Computed values

Q: What does DFT (PBEsol) give for Sc2TiInO6 (space group R3) (in the Sc2TiBiO6 lattice)?
A: The mean density of states in a window of roughly ±0.2 eV centred on E_F is 0.450 states/eV per atom.

Task: estimate the vdW-DF-C09 result for KBiNb2O6 (space group I-42m).
Answer: mean density of states in a window of roughly ±0.2 eV centred on E_F 0.344 states/eV per atom

Task: estimate the SOGGA11 result for FeCo4Ga3 (space group P4/mmm).
Answer: mean density of states in a window of roughly ±0.2 eV centred on E_F 0.586 states/eV per atom, spin polarization around the Fermi energy 12.91 % and highest spin magnetic moment among all atomic sites 2.811 μ_B

Task: estimate the HSE06 hybrid DFT result for MgNiGa (space group I4mm).
Answer: mean density of states in a window of roughly ±0.2 eV centred on E_F 0.266 states/eV per atom and average v_F 8.305 10⁵ m/s

Q: What does DFT (PBEsol) give for In3GaAs3Sb (space group P4/mmm)?
A: The mean density of states in a window of roughly ±0.2 eV centred on E_F is 0.539 states/eV per atom.

Task: estimate the DFT (PBEsol) result for Y2Sc2O (space group P4/mmm) (at a pressure of 4 GPa).
Answer: mean density of states in a window of roughly ±0.2 eV centred on E_F 1.016 states/eV per atom

Q: What does HISS give for CoPt3Ni4 (space group Imm2) (+2% biaxial strain parallel to (100), zero out-of-plane strain)?
A: The mean density of states in a window of roughly ±0.2 eV centred on E_F is 0.250 states/eV per atom, the spin polarization around the Fermi energy is -28.49 % and the highest spin magnetic moment among all atomic sites is 2.432 μ_B.

Q: What does DFT-LDA give for Fe2NiAl3 (space group P4/mmm)?
A: The mean density of states in a window of roughly ±0.2 eV centred on E_F is 0.831 states/eV per atom, the spin polarization around the Fermi energy is -38.23 % and the highest spin magnetic moment among all atomic sites is 0.340 μ_B.

Task: estimate the HSE06 hybrid DFT result for HfNi2Si2 (space group I4/mmm) (+1% [110] uniaxial strain).
Answer: mean density of states in a window of roughly ±0.2 eV centred on E_F 0.318 states/eV per atom

Q: What does mBEEF give for Pb2MgSn2Se5 (space group R-3m) (in the Pb2MgSn2S5 lattice)?
A: The mean density of states in a window of roughly ±0.2 eV centred on E_F is 0.029 states/eV per atom.

Task: estimate the DFT (PBEsol) result for TaW5Mo (space group Fmm2).
Answer: mean density of states in a window of roughly ±0.2 eV centred on E_F 0.412 states/eV per atom

Task: estimate the HSE06 hybrid DFT result for Ni5PtSi3 (space group Amm2).
Answer: mean density of states in a window of roughly ±0.2 eV centred on E_F 0.168 states/eV per atom

Task: estimate the WC result for Pt4Cu3Ag2 (space group Imm2).
Answer: mean density of states in a window of roughly ±0.2 eV centred on E_F 0.746 states/eV per atom

Q: What does r2SCAN meta-GGA give for ZrGa (space group Cmcm) (in the ZrSi lattice)?
A: The mean density of states in a window of roughly ±0.2 eV centred on E_F is 0.537 states/eV per atom and the average v_F is 4.538 10⁵ m/s.

Task: estimate the rVV10 result for fcc neptunium dihydride (remark: not the ground state).
Answer: mean density of states in a window of roughly ±0.2 eV centred on E_F 1.246 states/eV per atom, average v_F 1.428 10⁵ m/s, spin polarization around the Fermi energy 69.99 % and highest spin magnetic moment among all atomic sites 3.072 μ_B

Task: estimate the DFT (PBEsol) result for V3Mn4Si (space group R-3m).
Answer: mean density of states in a window of roughly ±0.2 eV centred on E_F 0.599 states/eV per atom, spin polarization around the Fermi energy -41.36 % and highest spin magnetic moment among all atomic sites 0.522 μ_B